Computed values

Formula, Symmetry, System, Method, Result
ordered SnS0.5Se1.5, #2, -, PBE+D3(BJ), theoretical widest gap near the Fermi level 0.523 eV; theoretical gap between filled and empty levels 0.523 eV
tetragonal YOF, P4/nmm, "(100) surface, 3.8 Å film", r2SCAN, ionization energy 5.88 eV
ordered CuGa0.5Al0.5O2 (11-20) surface, #164, d_slab = 7.3 Å, HSE06, theoretical smallest direct gap 2.378 eV
CuAu-I Al0.5Ga0.5As, -, -, PET-OMat-S+D3(BJ) (machine-learned potential), bulk modulus 70 GPa